CoNiGeSi (space group Pmc21), on the lattice of PdNiGeSi | DFT-HSE06 | calculated band gap Eg 0.00 eV
Pd2PtSe6 (space group R-3) | DFT (LDA) (remark: doubtful: it includes the strain energy of another functional's geometry) | formation energy -0.35 eV atom⁻¹